YCr2Si2 (I4/mmm) / PET-OMat-S (machine-learned potential) / volume 16 Å³/atom
TaCo2 (Fd-3m) / HISS / magnetic moment 0.8 μB/atom
rock-salt rubidium fluoride (Fm-3m), +2% uniaxial strain along [001] / PBEsol+D3(BJ) / static dielectric constant 7 [experimental value: unstrained RbF (NaCl structure, Fm-3m): static permittivity 6.5 (300 K, 500 Hz to 20 MHz)]
Fe4Co3Ni (I4/mmm) / MACE-MPA-0 (machine-learned potential) / volume 12 Å³/atom
NiAuSn4 (P4/mmm) / LDA / calculated band gap 0.0 eV
Eu2H3Cl (P-3m1) / HISS / largest spin moment on one atom 6.812 μB
Hf3FeCu (Fmmm) / PBEsol / volume 17 Å³/atom
Ag2CoGeSe4 (Pmn2_1) / optB88-vdW (remark: not the ground state) / density of states within about 0.4 eV of the Fermi level 0.467 states/eV per atom / spin polarisation near the Fermi level -37.04 % / largest spin moment on one atom 1.907 μB
CaZnV2O7 (C2) / HSE06 / bulk modulus 91 GPa
cobalt monogermanide (P6_3/mmc), started as P63/mmc / PBEsol / density of states within about 0.2 eV of the Fermi level 0.557 states/eV per atom / mean Fermi velocity 4.939 10⁵ m/s / shear modulus (Hill average) 56.21 GPa / Young's modulus (Hill average) 152.4 GPa / energy relative to the C2/m structure 66.32 meV/atom / Poisson's ratio (Hill average) 0.356
Hg2GeTe4 (I-4), -2% biaxial strain in the (100) plane / MACE-MPA-0 (machine-learned potential) / energy relative to the unstrained cell 2.547 meV/atom / mean in-plane stress, positive in tension -0.593 GPa
TiSn2S6 (P-31m) / r²SCAN+rVV10 / hole mass (harmonic mean over directions) 0.679 m_e